Computed values

formula & symmetry & method & result \\
\hline
LiNaO2 (lithium sodium oxide) & P4/mmm & r²SCAN & density of electronic states g(E) within roughly 0.2 eV on either side of the Fermi level 1.995 states/eV per atom; average electron speed at the Fermi level 1.190 10⁵ m/s \\
Na2GeS3 & Cmc21 & r²SCAN & hole eff. mass (directional harmonic avg.) 1.362 m₀ \\